Calculated properties

hafnium nickel antimonide (Hf3Ni4Sb4) [I-42m]; r2SCAN + spin-orbit coupling; spin-orbit-induced spin splitting in the valence band: 9 meV; valence-band linear Rashba/Dresselhaus spin-splitting coefficient: 0.21 eV Å; CB spin splitting: 7 meV
yttrium scandium selenide (Y4ScSe5) [I4/mmm]; r²SCAN; Y 4d contribution to N(EF) in states per eV per Y atom: 0.80; Sc 3d contribution to N(EF) in states per eV per Sc atom: 1.30; Se 4p contribution to N(EF) in states per eV per Se atom: 0.075
Fe-Ni compound FeNi2 [C2/m]; r²SCAN; minimum Fe–Ni interatomic distance: 2.46 Å
Na3PaTi2Te6 [C2/m]; r2SCAN+rVV10; mean Na Bader volume: 9.9 Å³; mean Pa Bader volume: 22.5 Å³; mean Ti Bader volume: 12.9 Å³; mean Te Bader volume: 43.2 Å³